DFT results

[DFT-r2SCAN] intermetallic YMg₂Rh in Cmcm, orthorhombic: per-atom electron population of the occupied Y(4d) states = 2.3, normalized first moment of the occupied Y 4d projected density of states about EF = -1.91 eV, per-atom electron population of the occupied Rh(4d) states = 8.8, normalized first moment of the occupied Rh 4d projected density of states about EF = -2.27 eV
[r2SCAN+rVV10] BaPtAuSb2 in P21/m: CIELAB lightness = 72, CIE 1976 a* coordinate = -1, CIELAB yellow-blue coordinate b* = -2, CIELAB chroma = 2
[DFT-r2SCAN] intermetallic Mg₁₇CoAl₁₁ in Cm, monoclinic: average QTAIM atomic volume of Mg = 8.0 Å3, average QTAIM atomic volume of Co = 40.4 Å3, average QTAIM atomic volume of Al = 34.7 Å3
[r2SCAN+rVV10] C₃H₁₀NI in P2₁/m, monoclinic: computed Eg (direct) = 5.14 eV, computed band gap with SOC = 4.90 eV
[DFT-r2SCAN] intermetallic YMg₂Zn₉ in R-3m, rhombohedral: energy width ΔE of the hyperbolic window = 0.00 eV, mean interband ε″ (800–2500 nm) = 49
[DFT-r2SCAN] intermetallic LaAg₄Zn₈ in I4/mmm, tetragonal: average net Bader charge per La atom = 1.46 e, average net Bader charge per Ag atom = -0.45 e, average net Bader charge per Zn atom = 0.04 e
[r2SCAN+rVV10] La4BBr5 in C2/m: nearest-neighbour La–B distance = 2.69 Å, nearest-neighbour La–Br distance = 3.03 Å
[DFT-r2SCAN] HfZrGe2 in R-3m: interband ε2 at 3 eV = 15, interband ε2 at 5 eV = 11
[DFT-r2SCAN] intermetallic Sc₄Rh₂Ir in R-3m, rhombohedral: nearest-neighbour Sc–Rh distance = 2.74 Å, nearest-neighbour Sc–Ir distance = 2.78 Å
[DFT-r2SCAN] Hf₄GaC₂Sb in P-6m2, hexagonal: bare intraband plasma frequency ħω_p = 4.35 eV, minimum unscreened plasma energy over polarizations = 2.41 eV, energy of the lowest plasmon mode = 19.13 eV, LSPR quality factor −ε′/ε″ (λ = 633 nm) = 0.17, fraction of incident sunlight absorbed by an opaque specimen = 42 %, luminous transmittance T_lum for a 10 nm thin film = 31 %
[DFT-r2SCAN] intermetallic Co₂Pd₃Pt in C2/m, monoclinic: μ_Pt = 0.43 μ_B
[DFT-r2SCAN] praseodymium hafnium sulfide (Pr₂HfS₅) in Pnma, orthorhombic: average net Bader charge per Pr atom = 1.97 e, average net Bader charge per Hf atom = 2.26 e, average net Bader charge per S atom = -1.24 e
[DFT-r2SCAN] lanthanum nickel silver germanide (La₂Ni₃AgGe₄) in P-4m2, tetragonal: reflectivity for light of wavelength 450 nm = 42 %, reflectivity for light of wavelength 550 nm = 46 %, reflectivity for light of wavelength 633 nm = 45 %, reflectivity for light of wavelength 650 nm = 45 %
[r2SCAN shifted to the HSE06 gap] DyCu2InO4 in P-3m1: refractive index at 589 nm (E ⊥ c) = 2.19, n (E ∥ c, λ = 589 nm) = 2.01
[DFT-HSE06] terbium nickel bromide (Tb₆NiBr₁₀) in P-1, triclinic (remark: 4f levels left out): computed Eg = 0.78 eV
[DFT-r2SCAN] intermetallic Y₂HfCo in Pnma, orthorhombic: nearest-neighbour Hf–Co distance = 2.43 Å, nearest-neighbour Y–Co distance = 2.79 Å
[r2SCAN+rVV10] C₁₂H₁₄I₂N₂ in P2₁/c, monoclinic: effective hole mass parallel to b = 2.4 m0, hole effective mass along the c axis = 5.9 m0
[DFT-r2SCAN] Na₂Tm₂B₂TeO₁₀ in P2₁/c, monoclinic: G-modulus = 52.1 GPa, Young's modulus of elasticity = 136 GPa, Poisson's ratio (μ) = 0.30, crystallographic density Dx = 5.79 g/cm^3, B = 114 GPa, elastic anisotropy (universal index) = 0.54
[DFT-HSE06] sodium silver ruthenium chloride (NaAgRuCl₆) in P-31c, trigonal: computed Eg = 1.43 eV
[DFT-r2SCAN] HoAuPb in F-43m: N(EF) = 0.034 per eV per atom
[DFT-r2SCAN] yttrium palladium boride (Y₂Pd₁₄B₅) in I4₁/amd, tetragonal: ΔHf = -0.47 eV/atom
[DFT-r2SCAN] intermetallic Sc₂Pd₂Ga in Immm, orthorhombic: interband ε2 at 3 eV = 11, interband ε2 at 5 eV = 7.8
[DFT-r2SCAN] EuSbBS₄ in Pnma, orthorhombic: absolute value of the spin moment μS at the Eu site (SOC included) = 6.82 μ_B, total spin magnetization with SOC = 6.98 μB per formula unit
[r2SCAN+rVV10] rubidium manganese zirconium sulfide (Rb₂MnZrS₄) in Fddd, orthorhombic: magnitude of the Mn quadrupole coupling constant = 27.9 MHz, maximum manganese nuclear quadrupole resonance (NQR) frequency = 8.32 MHz, electric field gradient Vzz at Zr = -5.87 ×10²¹ V/m², asymmetry parameter of the electric field gradient at Zr = 0.73, magnitude of the Zr quadrupole coupling constant = 25.0 MHz, maximum zirconium nuclear quadrupole resonance (NQR) frequency = 6.91 MHz